With GGA-PBEsol, we obtain for KH2N (P21/m) a lowest Γ-point phonon frequency excluding acoustic modes (imaginary reported as negative) of 80.86 1/cm, an average high-frequency dielectric constant of 2.781 and a zero-frequency electronic refractive index (directional average) of 1.667.